Calculated properties

Within HSE06 on r²SCAN geometries, the hexagonal stacking inclusion, four layers thick, on (111) in cadmium telluride in F-43m (both faces together) (remark: not checked against measurements) is found to have a planar fault energy of 18.6 mJ/m².